DFT results

With r²SCAN, we obtain for AlZnY₂ [Fm3̄m, no. 225] an average distance an electron travels between collisions at room temperature of 6.886 nm.

Calculations on Pd5AgSi [P4/mmm] with HSE06 yield a minimum optical phonon frequency ω_min at the Γ point (imaginary modes negative) of 74.60 cm^-1.

With rVV10, we obtain for copper aluminum telluride [Pm, no. 6] (at 0.5 GPa) a cell volume per atom of 26.5 Å^3/atom.

Calculations on Ga₄C₃ [R3̄m, no. 166] (ε_biax = +1.6% in the (0001) plane) with GW (G₀W₀@r2SCAN) yield a calculated energy gap of 1.07 eV.

Calculations on AgZnScY [F4̄3m, no. 216] with r²SCAN yield a cell volume per atom of 21.3 Å^3/atom.

Calculations on Sn₂Ir₂Zn [P3̄m1, no. 164] (at the lattice parameters of MgIr₂Sn₂) with HSE06 (remark: without LO-TO splitting) yield a highest-frequency Γ mode without LO–TO splitting of 202 cm^-1.

Calculations on CoRuMgSi [F4̄3m, no. 216] with GGA-PBEsol yield a cell volume per atom of 12.2 Å^3/atom.

Calculations on SnSTe [P6₃mc, no. 186] (+2% strain along the [11̄00] axis, no transverse cell relaxation) with r2SCAN+D3(BJ) yield a density of states within about 0.2 eV of the Fermi energy of 0.163 states/eV per atom, a strain energy of 2.547 meV per atom and a uniaxial stress (tension positive) of 1.568 GPa.

With r2SCAN+D3(BJ), we obtain for VGe₃S₈ [Immm, no. 71] (remark: not the ground state; doubtful) a density of states within about 0.4 eV of the Fermi energy of 0.303 states/eV per atom.

Calculations on Ag2TeI6 [P-31m] with optB88-vdW yield a minimum optical phonon frequency ω_min at the Γ point (imaginary modes negative) of 20.45 cm^-1.

Calculations on NiCoLaP₂ [I4̄m2, no. 119] (+2% biaxial (001) strain at constant perpendicular cell length) with r²SCAN yield a mean NN distance of 2.446 Å, a minimum first-shell distance around La of 3.191 Å and a longest La–neighbour distance in the first coordination sphere of 3.393 Å.

Calculations on SrLaAuSTe2 [Cmcm] (-1.6% biaxial strain in the (001) plane) with PET-OMat-S (machine-learned potential) yield a strain energy of 4.055 meV per atom and a mean in-plane stress (negative in compression) of -1.408 GPa.

Calculations on WRuIrCo [Pmmm] with r2SCAN+rVV10 yield a cell volume per atom of 13.2 Å^3/atom.

With GGA-PBEsol, we obtain for InAlLi₂Se₄ [I4̄, no. 82] a c13 of 31.98 GPa, a c33 of 49.84 GPa, a c44 of 22.88 GPa, an isotropic Poisson ratio (VRH) of 0.317, a longitudinal sound speed in the polycrystalline material of 3.734 km s⁻¹ and a shear sound speed (polycrystalline) of 1.933 km s⁻¹.

Calculations on InSr₂KBr₆ [R3, no. 146] with r²SCAN yield a hole effective mass mh* harmonically averaged over directions of 5.462 m_0.

With HSE03, we obtain for Cs2SF4Cl2 [I4/m] a calculated smallest direct gap of 2.919 eV.